formula	symmetry	system	functional	remark	result
Ca3BN3	P4/mmm	electron trapped by its own lattice distortion	r²SCAN	no self-trapped carrier was found	trapping energy 0.00 eV
Bi2P4O13	C2/c	electron trapped by its own lattice distortion	r²SCAN	-	trapping energy 1.31 eV; level below conduction band 3.32 eV; distortion energy 2.01 eV; hopping barrier 0.67 eV
tetragonal scheelite BiVO4	I41/a	self-trapped electron	r²SCAN	-	trapping energy 0.42 eV; level below conduction band 1.08 eV; distortion energy 0.66 eV; hopping barrier 0.21 eV
CsRbPtH2	R3m	self-trapped hole polaron	r²SCAN+rVV10	-	trapping energy 0.45 eV; level above valence band 1.01 eV; distortion energy 0.56 eV; hopping barrier 0.14 eV